First-principles data

CsAuSe in Cmcm, +2.25% (001) biaxial strain / DFT (r2SCAN) / lowest zone-centre optic mode frequency (negative when imaginary): 10.88 cm^-1
Pb3Ge5 in C222 / DFT (r2SCAN) / mean atomic volume: 24 A^3/atom
FePt2Ni in P4/mmm / DFT (LDA) / density of states within about 0.2 eV of the Fermi energy: 0.959 states/eV per atom / average electron speed at the Fermi level: 3.228 10⁵ m/s / spin polarization near E_F: -57.58 % / max. atomic spin moment m_s: 3.089 Bohr magnetons
Rb2WCl6 in Fm-3m, at the lattice parameters of Rb2WBr6 / DFT-PBE / density of states within about 0.2 eV of the Fermi energy: 1.495 states/eV per atom / arithmetic mean of the Voigt and Reuss shear moduli: 2.14 GPa / Hill Young's modulus E_H: 5.34 GPa / elastic stiffness c11: 6.82 GPa / elastic stiffness c12: 1.84 GPa / elastic stiffness c44: 1.94 GPa
SrPd in Cmcm / DFT-PBE / density of states within about 0.2 eV of the Fermi energy: 0.293 states/eV per atom / directionally averaged bare plasma frequency: 2.166 eV / orientation-averaged ρλ product: 48.51 10⁻¹⁶ Ω m²
ordered GaP0.25As0.5Sb0.25 in Pmm2 / DFT-PBEsol (remark: doubtful: the gap is so narrow that the bands may be inverted) / harmonic average of the effective mass of holes over crystal directions: 0.057 m_e
nickel monosilicide (NiSi) in Pmmn, uniaxially strained by +1.5% along [010] / WC / calculated E_gap: 0.0 eV [experiment: unstrained NiSi (Pnma): band gap = 0 eV (metallic, no gap)]
Cs3ZnBr5 in I4/mcm, -3% (001) biaxial strain / DFT (LDA) (remark: doubtful) / harmonic average of the effective mass of holes over crystal directions: 2.181 m_e
Mg3Zn3S4Se2 in Cm / WC (remark: doubtful: it relaxed to a cell whose proportions differ from the given one's by over 8%) / harmonic average of the effective mass of holes over crystal directions: 0.514 m_e
Li2InMg in Fm-3m, at 2 GPa / DFT-PBEsol / incompressibility: 42 GPa
w-boron nitride in P6_3mc / DFT (r2SCAN) / calculated E_gap: 5.7 eV [experiment: BN (phase not stated): band gap = 6.4 eV (300 K, indirect)]
SrNi2As2 in I4/mmm, +2% biaxial strain in the (001) plane / RPBE / lowest zone-centre optic mode frequency (negative when imaginary): -74.64 cm^-1
sodium ferrite (NaFeO2) in C2/m, +1.6% (100) biaxial strain / SevenNet-l3i5 (machine-learned potential) / elastic strain energy: 3.469 meV per atom / average in-plane normal stress (+ tensile, − compressive): 3.065 GPa
Mg4TlSb in R-3m / DFT-PBEsol / density of states within about 0.2 eV of the Fermi energy: 0.229 states/eV per atom
Ba3Al2Sn2 in Immm, +1.6% (001) biaxial strain / DFT-PBEsol / density of states within about 0.2 eV of the Fermi energy: 0.381 states/eV per atom / elastic strain energy: 3.673 meV per atom / average in-plane normal stress (+ tensile, − compressive): 1.097 GPa
ordered VZr0.5Ti0.5S4, free-standing 2D crystal / DFT-PBEsol / net magnetic moment μ: 0.2 μ_B/atom
Ti3Co2Ni2Si5 in Pmm2 / DFT-PBE / lattice parameter a: 3.832 angstrom / length of lattice vector b: 3.898 angstrom / cell length c: 11.38 angstrom / D_calc: 5.072 g/cm^3 / mean nearest-neighbour distance: 2.372 angstrom / minimum distance from Ti to its nearest neighbors: 2.360 angstrom
FeNiO2 in C2/m / PBE+U / calculated E_gap: 1.6 eV
Mo2Cr2CN3 in P3m1, +1% biaxial strain in the (10-10) plane / DFT-PBE (remark: doubtful) / density of states within about 0.2 eV of the Fermi energy: 0.501 states/eV per atom / elastic strain energy: 4.305 meV per atom / average in-plane normal stress (+ tensile, − compressive): 7.469 GPa
ordered Ba0.5Sr0.5ZrO3 in P4/mmm / DFT-PBEsol / mean atomic volume: 14 A^3/atom
Fe2IrPt3Ni2 in Pmmm / PET-OMat-S (machine-learned potential) / arithmetic mean of the Voigt and Reuss shear moduli: 97.94 GPa / Hill Young's modulus E_H: 238.2 GPa / Poisson's ratio (Voigt–Reuss–Hill average): 0.216 / v_L (polycrystal): 4.186 km s⁻¹ / S-wave velocity of the polycrystalline material: 2.519 km s⁻¹ / elastic Debye temperature θ_D: 348.0 K
ordered Ta0.2Nb0.8C in P-6m2 / PET-OMat-S (machine-learned potential) / enthalpy of formation: -0.2 eV/atom
SnPb7 in Pmm2, 2 GPa / DFT-PBEsol / lattice parameter a: 4.812 angstrom / length of lattice vector b: 9.572 angstrom / cell length c: 6.630 angstrom / D_calc: 8.533 g/cm^3 / mean nearest-neighbour distance: 2.899 angstrom / mean distance between the lead site and the 4 closest atoms: 2.923 angstrom
In2AlSbAs2 in I-4m2, biaxially strained by -3% in the (001) plane, cell otherwise fixed / PET-OMat-S (machine-learned potential) (remark: without LO-TO splitting) / highest Γ-point phonon frequency: 341 cm^-1